Simulation summary

Formula; Space group; System; Functional; Remark; Result; measured
Ba24Zr3RuO31S; P4mm, no. 99; -; r2SCAN, quasi-harmonic to first order; -; "mean linear thermal expansion coefficient at 300 K from r2SCAN 12.2 ×10⁻⁶ K⁻¹; mean αL (r²SCAN, 300–1000 K) 12.9 ×10⁻⁶ K⁻¹; r2SCAN-calculated mean Grüneisen constant at 300 K 1.51; r2SCAN thermal pressure coefficient at 300 K 2.68 MPa/K"; -
beta-indium monoselenide; P63/mmc, no. 194; -; rev-vdW-DF2; -; ΔHf -0.49 eV per atom; InSe (phase not stated): formation enthalpy -118 kJ/mol (powder, 298.15 K, uncertainty 13 kJ/mol, auxiliary data not documented, oxygen combustion calorimetry)
Ba6Lu6RhPd24Zn8; Pm-3m, no. 221; -; r²SCAN; -; incompressibility 84 GPa; -
Pd5Au4In; Cmmm, no. 65; -; r²SCAN; -; ΔHf -0.25 eV per atom; -
GaAlS3; R3m, no. 160; -; r2SCAN+rVV10; -; volume 19.5 Å3/atom; -
Ac6PtI10; P-1, no. 2; -; r2SCAN+rVV10; -; ΔHf -1.59 eV per atom; -
Ru2GeSi; P21, no. 4; (100) facet; r²SCAN; -; surface energy σ 1.66 J m-2; -
3C-SiC; F-43m; -; RPA on RPBE's orbitals, for r2SCAN's lowest face; -; RPA surface energy 3.34 J m-2; -
Cs2Cd3S4; Ibam; -; a fit to the RPA's screening (on r2SCAN's bands); -; screening wave vector 1.22 Å⁻¹; -
KNa3B32P36; P-4m2, no. 115; -; r2SCAN, with faces that a learned potential relaxed and DFT didn't; -; formation energy of a 5 nm nanoparticle from MLIP-relaxed slabs (no DFT relaxation) -0.317 eV per atom; -
NaSc3Ga4Hf2N10; R3m; compare: mixture; BEEF-vdW; -; "BEEF-vdW formation energy -1.113 eV per atom; σ(ΔEf) over the BEEF-vdW ensemble 0.188 eV per atom; spread in the energy relative to the mixture of competing phases 2 meV/atom; ensemble fraction with E < E(competing-phase mixture) 0.00 %"; -
Ag2GeTe2S; Cmc21, no. 36; -; r2SCAN+rVV10; -; "shear elastic modulus 13 GPa; tensile modulus 35 GPa"; -
Th4Ir3; I-43d; (332) surface; r²SCAN; -; surface energy σ 1.28 J m-2; -
FeB3; P63/mmc, no. 194; -; r²SCAN; -; volume 7.6 Å3/atom; -
Cs2Li2Ni3Mn2O6(AsO4)2; P-1, no. 2; -; r2SCAN+U+rVV10; the magnetic order is undecided; magnetic moment 0.32 μB/atom; -
Ho3Pt2; R-3, no. 148; (3-1-21) facet; r²SCAN; -; workfunction 3.34 eV; -